[DFT-HSE06] aluminum nitride, Co_Al center, charge -2, spin 1, about C1 symmetry, nucleus: N with 4 Al at 1.88 to 1.90 Å, 3.14 Å from the atom with the most spin: smallest-magnitude principal value of the ¹⁴N hyperfine tensor = 1.62 MHz, principal component of A(¹⁴N) with the second-largest magnitude = 1.63 MHz, largest-magnitude principal value of the ¹⁴N hyperfine tensor = 2.79 MHz, core contribution to A_iso(¹⁴N) = -0.19 MHz
[DFT-HSE06] cubic boron nitride, C_N–Mg_B center, charge +1, spin 1/2, about C1 symmetry, nucleus: N with 4 B at 1.55 to 1.58 Å, 2.39 Å from the atom with the most spin (remark: probably depends on the cell's size): smallest-magnitude principal value of the ¹⁴N hyperfine tensor = 0.63 MHz, principal component of A(¹⁴N) with the second-largest magnitude = 0.72 MHz, largest-magnitude principal value of the ¹⁴N hyperfine tensor = 11.8 MHz, core contribution to A_iso(¹⁴N) = -3.63 MHz